Computed values

According to rev-vdW-DF2, the surface reaction Ta(NH<sub>3</sub>)Br(a) → Ta(NH<sub>2</sub>)Br(a) + H(a) on the N termination of ε-TaN(10-11) has a nitrogen-hydrogen distance in the activated complex (bond being broken) of 1.28 angstrom, a magnitude of the TS imaginary frequency with the slab atoms held fixed of 1291 cm⁻¹, a net charge on the adsorbate at the saddle point (Bader partitioning) of 0.80 e and a zero-point energy contribution to the forward activation barrier of -0.14 eV.
According to rev-vdW-DF2, the reaction dmap* + N2H4* → Hdmap* + NH2NH* on Cu(111) (Hdmap: 1-dimethylamino-2-propanol, dmap: 1-dimethylamino-2-propoxide) has a nitrogen-hydrogen distance in the activated complex (bond being broken) of 1.32 angstrom, a d(O–H) at the transition state for the incipient bond of 1.18 angstrom, a magnitude of the TS imaginary frequency with the slab atoms held fixed of 625 cm⁻¹, a net charge on the adsorbate at the saddle point (Bader partitioning) of -0.47 e and a zero-point energy contribution to the forward activation barrier of -0.16 eV.
According to rev-vdW-DF2, *N<sub>2</sub>H<sub>4</sub> → *NH<sub>2</sub>NH + *H over Rh(211) has a nitrogen-hydrogen distance in the activated complex (bond being broken) of 1.61 angstrom, a magnitude of the TS imaginary frequency with the slab atoms held fixed of 842 cm⁻¹, a net charge on the adsorbate at the saddle point (Bader partitioning) of -0.03 e and a zero-point energy contribution to the forward activation barrier of -0.25 eV.
At the rev-vdW-DF2 level, the reaction CH2NH* → CH2N* + H* on Al/Sc-terminated Al3Sc(111) shows a nitrogen-hydrogen distance in the activated complex (bond being broken) of 1.41 angstrom, a magnitude of the TS imaginary frequency with the slab atoms held fixed of 1316 cm⁻¹, a net charge on the adsorbate at the saddle point (Bader partitioning) of -1.70 e and a zero-point energy contribution to the forward activation barrier of -0.18 eV.
At the rev-vdW-DF2 level, the reaction NH* → H* + N* on Si-terminated C54-TiSi<sub>2</sub>(111) shows a nitrogen-hydrogen distance in the activated complex (bond being broken) of 1.40 angstrom, a magnitude of the TS imaginary frequency with the slab atoms held fixed of 1379 cm⁻¹, a net charge on the adsorbate at the saddle point (Bader partitioning) of -1.89 e and a zero-point energy contribution to the forward activation barrier of -0.20 eV.
According to rev-vdW-DF2, the reaction CH2NH* → CH2N* + H* on Si-terminated Mo3Si(110) has a nitrogen-hydrogen distance in the activated complex (bond being broken) of 1.40 angstrom, a magnitude of the TS imaginary frequency with the slab atoms held fixed of 1282 cm⁻¹, a net charge on the adsorbate at the saddle point (Bader partitioning) of -1.17 e and a zero-point energy contribution to the forward activation barrier of -0.20 eV.
According to rev-vdW-DF2, the reaction Ti(NH)Br2* → Ti(HBr)NBr* on N/Ti-terminated TiN(100) has a nitrogen-hydrogen distance in the activated complex (bond being broken) of 2.67 angstrom, a d(Br–H) at the transition state for the incipient bond of 1.47 angstrom, a magnitude of the TS imaginary frequency with the slab atoms held fixed of 339 cm⁻¹, a net charge on the adsorbate at the saddle point (Bader partitioning) of -0.31 e and a zero-point energy contribution to the forward activation barrier of -0.12 eV.
At the rev-vdW-DF2 level, *NH<sub>2</sub> → *NH + *H over W(110) shows a nitrogen-hydrogen distance in the activated complex (bond being broken) of 1.23 angstrom, a magnitude of the TS imaginary frequency with the slab atoms held fixed of 886 cm⁻¹, a net charge on the adsorbate at the saddle point (Bader partitioning) of -0.78 e and a zero-point energy contribution to the forward activation barrier of -0.20 eV.
At the rev-vdW-DF2 level, the elementary step MoO<sub>2</sub>(NH<sub>3</sub>)* → MoO<sub>2</sub>(NH<sub>2</sub>)* + H* on β-Mo<sub>2</sub>N(001) (Mo/N termination) shows a nitrogen-hydrogen distance in the activated complex (bond being broken) of 1.36 angstrom, a magnitude of the TS imaginary frequency with the slab atoms held fixed of 1148 cm⁻¹, a net charge on the adsorbate at the saddle point (Bader partitioning) of -0.94 e and a zero-point energy contribution to the forward activation barrier of -0.17 eV.
At the rev-vdW-DF2 level, NH<sub>2</sub>(a) + O(a) → NH(a) + OH(a) on RuAl(100) (Al-terminated) shows a nitrogen-hydrogen distance in the activated complex (bond being broken) of 3.86 angstrom, a d(H–O) at the transition state for the incipient bond of 0.97 angstrom, a magnitude of the TS imaginary frequency with the slab atoms held fixed of 308 cm⁻¹, a net charge on the adsorbate at the saddle point (Bader partitioning) of -2.37 e and a zero-point energy contribution to the forward activation barrier of -0.07 eV.
At the rev-vdW-DF2 level, the reaction NH3* + Cl* → NH2* + HCl* on Si-terminated HfSi(210) (axes b < c < a) (remark: freeing the products takes more than this barrier; a reactant or product has no intact minimum) shows a nitrogen-hydrogen distance in the activated complex (bond being broken) of 2.87 angstrom, a d(H–Cl) at the transition state for the incipient bond of 1.33 angstrom, a magnitude of the TS imaginary frequency with the slab atoms held fixed of 186 cm⁻¹, a net charge on the adsorbate at the saddle point (Bader partitioning) of -0.63 e and a zero-point energy contribution to the forward activation barrier of -0.21 eV.
At the rev-vdW-DF2 level, CH<sub>2</sub>NH_ads → CH<sub>2</sub>N_ads + H_ads on silicon-terminated tetragonal MoSi<sub>2</sub>(112) shows a nitrogen-hydrogen distance in the activated complex (bond being broken) of 1.54 angstrom, a magnitude of the TS imaginary frequency with the slab atoms held fixed of 1352 cm⁻¹, a net charge on the adsorbate at the saddle point (Bader partitioning) of -1.78 e and a zero-point energy contribution to the forward activation barrier of -0.17 eV.
According to rev-vdW-DF2, splitting of chemisorbed (CH<sub>3</sub>)<sub>3</sub>CNH into adsorbed (CH<sub>3</sub>)<sub>3</sub>CN and a hydrogen adatom on Al-terminated Al<sub>3</sub>Ta(110) has a nitrogen-hydrogen distance in the activated complex (bond being broken) of 1.50 angstrom, a magnitude of the TS imaginary frequency with the slab atoms held fixed of 1305 cm⁻¹, a net charge on the adsorbate at the saddle point (Bader partitioning) of -1.47 e and a zero-point energy contribution to the forward activation barrier of -0.23 eV.
At the rev-vdW-DF2 level, the reaction CHNH2* → CHNH* + H* on Si/Ti-terminated Ti5Si3(0001) (remark: the program warned about an electronic state) shows a nitrogen-hydrogen distance in the activated complex (bond being broken) of 1.15 angstrom, a magnitude of the TS imaginary frequency with the slab atoms held fixed of 281 cm⁻¹, a net charge on the adsorbate at the saddle point (Bader partitioning) of -1.26 e and a zero-point energy contribution to the forward activation barrier of -0.12 eV.
At the rev-vdW-DF2 level, the surface reaction CHNH_ads → HCN_ads + H_ads on CoSi<sub>2</sub>(110), Co/Si termination shows a nitrogen-hydrogen distance in the activated complex (bond being broken) of 1.48 angstrom, a magnitude of the TS imaginary frequency with the slab atoms held fixed of 1090 cm⁻¹, a net charge on the adsorbate at the saddle point (Bader partitioning) of -1.33 e and a zero-point energy contribution to the forward activation barrier of -0.23 eV.
According to rev-vdW-DF2, N<sub>2</sub>H<sub>4</sub>(a) → NH<sub>2</sub>NH(a) + H(a) on the Ir(111) surface with a preadsorbed fluorine density of 13.6 atoms/nm² (1.03 nm² cell) has a nitrogen-hydrogen distance in the activated complex (bond being broken) of 1.62 angstrom, a magnitude of the TS imaginary frequency with the slab atoms held fixed of 753 cm⁻¹, a net charge on the adsorbate at the saddle point (Bader partitioning) of 0.53 e and a zero-point energy contribution to the forward activation barrier of -0.22 eV.
According to rev-vdW-DF2, the surface reaction CH<sub>2</sub>NH_ads → CH<sub>2</sub>N_ads + H_ads on CoAl(110), Al/Co termination has a nitrogen-hydrogen distance in the activated complex (bond being broken) of 1.39 angstrom, a magnitude of the TS imaginary frequency with the slab atoms held fixed of 999 cm⁻¹, a net charge on the adsorbate at the saddle point (Bader partitioning) of -0.89 e and a zero-point energy contribution to the forward activation barrier of -0.12 eV.
At the rev-vdW-DF2 level, CHNH_ads → HCN_ads + H_ads on silicon-terminated tetragonal WSi<sub>2</sub>(112) shows a nitrogen-hydrogen distance in the activated complex (bond being broken) of 1.47 angstrom, a magnitude of the TS imaginary frequency with the slab atoms held fixed of 1290 cm⁻¹, a net charge on the adsorbate at the saddle point (Bader partitioning) of -1.38 e and a zero-point energy contribution to the forward activation barrier of -0.19 eV.
At the rev-vdW-DF2 level, *CH<sub>3</sub>NH → *CH<sub>3</sub>N + *H over Ru(10-11) shows a nitrogen-hydrogen distance in the activated complex (bond being broken) of 1.43 angstrom, a magnitude of the TS imaginary frequency with the slab atoms held fixed of 1173 cm⁻¹, a net charge on the adsorbate at the saddle point (Bader partitioning) of -0.47 e and a zero-point energy contribution to the forward activation barrier of -0.22 eV.
According to rev-vdW-DF2, the reaction HiPr-amd* → iPr-amd* + H* on Ni/Si-terminated NiSi(111) (HiPr-amd: N,N'-diisopropylacetamidine, iPr-amd: N,N'-diisopropylacetamidinate) has a nitrogen-hydrogen distance in the activated complex (bond being broken) of 1.50 angstrom, a magnitude of the TS imaginary frequency with the slab atoms held fixed of 1184 cm⁻¹, a net charge on the adsorbate at the saddle point (Bader partitioning) of -1.76 e and a zero-point energy contribution to the forward activation barrier of -0.21 eV.
According to rev-vdW-DF2, the reaction CNH2* → CNH* + H* on Si-terminated ZrSi2(021) (axes c < a < b) has a nitrogen-hydrogen distance in the activated complex (bond being broken) of 1.51 angstrom, a magnitude of the TS imaginary frequency with the slab atoms held fixed of 954 cm⁻¹, a net charge on the adsorbate at the saddle point (Bader partitioning) of -1.49 e and a zero-point energy contribution to the forward activation barrier of -0.23 eV.
At the rev-vdW-DF2 level, the reaction CH3NH2* → CH3NH* + H* on Hf/N-terminated HfN(100) (remark: the program warned about an electronic state; the barrier may be too low, as DFT didn't follow the whole path) shows a nitrogen-hydrogen distance in the activated complex (bond being broken) of 1.48 angstrom, a magnitude of the TS imaginary frequency with the slab atoms held fixed of 914 cm⁻¹, a net charge on the adsorbate at the saddle point (Bader partitioning) of -0.20 e and a zero-point energy contribution to the forward activation barrier of -0.20 eV.
At the rev-vdW-DF2 level, the reaction NH3* + F* → NH2* + HF* on Al-terminated θ-CuAl2(001) shows a nitrogen-hydrogen distance in the activated complex (bond being broken) of 1.64 angstrom, a d(H–F) at the transition state for the incipient bond of 0.99 angstrom, a magnitude of the TS imaginary frequency with the slab atoms held fixed of 165 cm⁻¹, a net charge on the adsorbate at the saddle point (Bader partitioning) of -0.97 e and a zero-point energy contribution to the forward activation barrier of -0.08 eV.